Calculated properties

[r2SCAN+rVV10] Nb2SiTe4 [P2/m]: interband part of Im ε(ω) at a photon energy of 3 eV = 12, interband part of Im ε(ω) at a photon energy of 5 eV = 14
[r²SCAN] FeGe2Hf [P4/nmm]: number of electrons in occupied 5d states per Hf atom = 3.2, DOS-weighted average of E − E_F over occupied Hf 5d states = -2.59 eV, number of electrons in occupied 3d states per Fe atom = 6.7, DOS-weighted average of E − E_F over occupied Fe 3d states = -2.91 eV, number of electrons in occupied 4s states per Ge atom = 1.3, DOS-weighted average of E − E_F over occupied Ge 4s states = -8.94 eV